[PBEsol] Ti5NbN6 (C2/m): lattice parameter a = 13.06 Å, b = 2.996 Å, length of lattice vector c = 5.999 Å, crystallographic density Dx = 6.052 g/cc, ⟨dNN⟩ = 2.092 Å, cell angle beta (conventional cell) = 103.3 degrees
[PW91] orthorhombic lithium gallate (#33) (remark: doubtful: it includes the strain energy of another functional's geometry): formation enthalpy = -2.0 eV per atom
[PBE+D3(BJ)] hexagonal WMoS4 (#187), -3% biaxial strain in the (0001) plane: lattice parameter a = 3.056 Å, length of lattice vector c = 12.23 Å
[PET-MAD-S 1.6 (machine-learned potential)] Mg4AlSb (R-3m): Voigt–Reuss–Hill shear modulus = 29.70 GPa, E_Hill = 72.70 GPa, C11 = 82.75 GPa, C12 = 23.58 GPa, C13 = 22.67 GPa, C33 = 91.85 GPa
[r2SCAN+rVV10] tetragonal Ba4Zr3SnO12 (#123), neutral V_{O} (site 2 of 5), 40-atom host supercell, chemical potentials taken from the elemental phases (remark: doubtful: it includes the strain energy of another functional's geometry): formation enthalpy = 7.1 eV
[PBEsol] zinc-blende SiGe(110) surface (#216), 3.9-Å-thick slab passivated with hydrogen: slab thickness between the outermost non-H nuclei = 1.923 Å, minimum pair distance r_min (H atoms omitted) = 2.385 Å
[PBEsol] B1 silver chloride(001) surface, film thickness 5.4 Å: E_surf = 0.2 J/m^2
[PET-MAD-S 1.6 (machine-learned potential)] cubic CsRbSnI6 (#216): bulk modulus B0 = 10 GPa